Task: estimate the r2SCAN+U result for O14P4V3Zn [P21/c].
Answer: me* at 2° from [10−1] 0.68 m_0, conduction-band effective mass along b 0.72 m_0 and me* at 16° from [101] 0.79 m_0

Task: estimate the r2SCAN+rVV10 result for C16H16Cl2GaNO3 [P-1].
Answer: effective mass of electrons at an angle of 13° to the crystallographic a axis 5.4 m_0 and me* at 4° from [11−1] 11 m_0

Task: estimate the r2SCAN+rVV10 result for Rb5NbS4Cl2 [Amm2].
Answer: me* along c 1.3 m_0, conduction-band effective mass along b 2.1 m_0 and electron effective mass along a 5.8 m_0

Task: estimate the r2SCAN+rVV10 result for cesium sodium oxide (CsNaO) [P4/nmm].
Answer: effective mass of conduction electrons within the a–b plane 0.38 m_0 and me* along c 0.36 m_0

Q: What does r2SCAN+rVV10 give for BBr4Rb [Cmcm]?
A: The electron effective mass along a is 0.41 m_0, the me* along c is 1.1 m_0 and the conduction-band effective mass along b is 1.9 m_0.

Q: What does r2SCAN meta-GGA give for In10SnS14 [Pm]?
A: The conduction-band effective mass along b is 0.43 m_0, the conduction-band effective mass at 5° from the normal to the (001) plane is 0.52 m_0 and the effective mass of electrons at an angle of 5° to the crystallographic a axis is 0.85 m_0.

Q: What does r2SCAN+U give for NiNb2O6 [P321]?
A: The effective mass of conduction electrons within the a–b plane is 6.0 m_0 and the me* along c is 1.2 m_0.

Task: estimate the r2SCAN meta-GGA result for cadmium indium titanium oxide (CdIn2TiO6) [R3].
Answer: effective mass of conduction electrons within the a–b plane 0.33 m_0 and me* along c 0.47 m_0

Q: What does r2SCAN meta-GGA give for lithium titanium nitride (LiTi2N3) [Immm]?
A: The electron effective mass along a is 0.24 m_0, the me* along c is 0.52 m_0 and the conduction-band effective mass along b is 1.6 m_0.

Q: What does r2SCAN meta-GGA give for CaZnF4 [I41/amd]?
A: The effective mass of conduction electrons within the a–b plane is 0.66 m_0 and the me* along c is 0.62 m_0.

Q: What does r2SCAN meta-GGA give for silver scandium zirconium sulfide (Ag3Sc3ZrS8) [R-3m]?
A: The effective mass of conduction electrons within the a–b plane is 1.0 m_0 and the me* along c is 1.9 m_0.

Task: estimate the r2SCAN+rVV10 result for mercury cadmium sulfide (Hg2CdS3) [Cc].
Answer: conduction-band effective mass at 5° from the normal to the (001) plane 0.058 m_0, effective mass of electrons at an angle of 5° to the crystallographic a axis 0.059 m_0 and conduction-band effective mass along b 0.060 m_0

Task: estimate the r2SCAN+U result for K2MnO8Si3 [P1].
Answer: me* at 30° from [1−10] 0.49 m_0, me* at 16° from [11−1] 0.50 m_0 and electron effective mass along a direction 17° from [001] 0.51 m_0

Q: What does r2SCAN+rVV10 give for cesium praseodymium yttrium selenide (Cs3Pr2YSe6) [C2/m]?
A: The conduction-band effective mass along b is 0.46 m_0, the electron effective mass along a is 0.46 m_0 and the out-of-plane (⊥ ab) electron effective mass m* is 0.61 m_0.

Task: estimate the r2SCAN+rVV10 result for HNaS4 [P-1].
Answer: me* at 20° from [1−10] 1.9 m_0, me* at 18° from [110] 5.1 m_0 and conduction-band effective mass at 2° from the normal to the (001) plane 43 m_0

Task: estimate the r2SCAN+U result for Cs2TlUCl8 [P2/m].
Answer: electron effective mass along a 33 m_0 and conduction-band effective mass along b 36 m_0